Computed values

According to DD-RSH-CAM, H at an interstitial site in lead titanium oxide Pb5Ti5O14 [P1] (remark: further charges may be stable) has a (+1/0) donor level below the conduction band of 0.69 eV.
At the r2SCAN level, AuSn2 intermetallic [Pnnm] shows a zz component of the Au electric-field-gradient tensor in its principal axis system of 14.8 ×10²¹ V/m², a η_Q(Au) of 0.61, a magnitude of C_Q(Au) of 196 MHz and a highest NQR transition frequency for Au of 104 MHz.
At the r2SCAN level, the silver manganese indium sulfide AgMnIn4S8 [R3m] shows an rms thermal displacement of Ag atoms parallel to c at 298 K of 0.134 angstrom, a square root of the mean-square displacement (MSD) of Ag along an axis normal to c at 298 K of 0.136 angstrom, an rms thermal displacement of Mn atoms parallel to c at 298 K of 0.096 angstrom, a square root of the mean-square displacement (MSD) of Mn along an axis normal to c at 298 K of 0.112 angstrom, an rms thermal displacement of In atoms parallel to c at 298 K of 0.115 angstrom and a square root of the mean-square displacement (MSD) of In along an axis normal to c at 298 K of 0.111 angstrom.
At the r²SCAN with hybrid band edges level, the amorphous Sc0.8Zn0.2O1.4/GaN insulator-semiconductor interface (remark: a learned potential made the glass; this method failed a lab check: barrier for electrons) shows an electron injection barrier of 1.586 eV.
At the r²SCAN+rVV10 level, the neptunium plutonium iodide NpPuI6 [C2/c] shows an energy above hull (E_hull) of 33 meV per atom.
At the r²SCAN + SOC level, p-type transport in barium silicide Ba2Si [Pnma] (remark: The undoped crystal's own electrons and holes change the coefficient by 10 μV/K or more up to 10¹⁸ per cm³ at 300 K, up to 10¹⁹ at 600 K and up to 10²⁰ at 900 K, and the second set's often at heavier doping and lower temperature too. Those values, of which some even have their sign reversed, hang on the gap, and on giving electrons and holes the same relaxation time. r2SCAN usually makes a gap too narrow. HSE06 gives these bands a gap of 0.32 eV) shows a Seebeck coefficient (1e+18 cm⁻³ doping, 600 K) of 6 uV/K.
According to r²SCAN + SOC, hexagonal FeInO3 [P63/mmc] has an orbital moment μ_L of Fe for spins parallel to the c axis of 0.016 Bohr magnetons and a Fe orbital moment for magnetization along [120] of 0.016 Bohr magnetons.
According to r2SCAN, the copper gold silicide Cu3Au2Si [Cm] has a η_Q(Si) of 0.07.
At the r2SCAN level, Zr substituting for Ni at the NiSi(010)/Si(001) interface (impurity sheet density 0.84×10¹⁴ cm⁻²) (remark: another sort of site lies lower; a nearly equal site gives another shift; an idealized interface; this method failed its lab check) shows an energy of segregation to the interface from within NiSi of -1.46 eV and a change in n-type Schottky barrier height (doped − undoped) of -0.03 eV.
At the DD-RSH-CAM level, an O vacancy defect in double perovskite Ba2MgWO6 [Fm-3m] (remark: further charges may be stable) shows a (+1/0) donor level below the conduction band of 1.17 eV.
According to r²SCAN+rVV10, P4/mmm TaRu(101) on P-62m Pd2Ge(10-10) has an ideal work of separation (W_sep) of 3.58 J m-2, a closest atomic contact across the interface of 2.50 angstrom and a work function of TaRu minus that of Pd2Ge of -0.07 eV.
At the r²SCAN + SOC level, the actinium magnesium iron oxide Ac2MgFeO6 [C2/m] shows a Fe orbital moment for magnetization along [0.74 0 1] of 0.006 Bohr magnetons and a Fe orbital moment for magnetization along [−0.21 0 1] of 0.020 Bohr magnetons.
According to LAK, cubic SrF2 [Fm-3m] has a C44 of 33.8 GPa and a C66 of 33.8 GPa. As measured, it has a C44 of 30.4 GPa (single crystal).
According to r²SCAN + SOC, the barium chromium hydride Ba3Cr2H12 [P-3m1] has an orbital moment μ_L of Cr for spins parallel to the c axis of -0.018 Bohr magnetons and a Cr orbital moment for magnetization along the a axis of -0.018 Bohr magnetons.
According to r²SCAN with HSE06 band edges, Si-site Ba in α-Si3N4 (6c site (0.08, 0.51, 0), most favorable growth conditions for this defect) (remark: further charges may be stable) has a midgap formation energy of 6.29 eV.
At the r2SCAN level, the yttrium manganese iridium germanide YMnIrGe2 [I-4m2] shows a zz component of the Ir electric-field-gradient tensor in its principal axis system of 4.48 ×10²¹ V/m², a η_Q(Ir) of 0.12, a magnitude of C_Q(Ir) of 88.4 MHz and a highest NQR transition frequency for Ir of 44.3 MHz.
At the r2SCAN level, the Mössbauer signal from 193Ir nuclei in Hf4IrBi2 intermetallic [I4/mcm] shows a quadrupole splitting ΔE_Q of Ir of -0.24 mm/s, a zz component of the Ir electric-field-gradient tensor in its principal axis system of -1.54 ×10²¹ V/m² and a η_Q(Ir) of 0.00.
At the r²SCAN+rVV10 level, RbOsHBr6 [P1] shows a zz component of the Os electric-field-gradient tensor in its principal axis system of 26.4 ×10²¹ V/m² and a η_Q(Os) of 0.69.
According to r²SCAN + SOC, Hf2FeRh intermetallic [P4/mmm] has a magnetic anisotropy constant K of 0.33 MJ/m³ and an anisotropy energy E_ani of 0.14 meV per magnetic atom.
At the r²SCAN+rVV10 and r²SCAN level, the copper aluminum telluride CuAlTe2 [I-42d] shows a h⁺ polaron eff. mass of 0.54 m_0.
According to r²SCAN + SOC, AcMo(BO3)2 [R-3] has an orbital moment μ_L of Mo for spins parallel to the c axis of -0.059 Bohr magnetons and a Mo orbital moment for magnetization along the a axis of -0.066 Bohr magnetons.
At the r2SCAN level, Ni2RhPt intermetallic [I-4m2] shows a zz component of the Pt electric-field-gradient tensor in its principal axis system of -4.45 ×10²¹ V/m² and a η_Q(Pt) of 0.00.
According to r²SCAN+rVV10, BiTeCl on SnS2 has an interfacial dipole shift of -0.017 eV.
At the r2SCAN level, the Mössbauer signal from 197Au nuclei in Ag6AuSn intermetallic [P-6m2] shows a quadrupole splitting ΔE_Q of Au of -0.21 mm/s.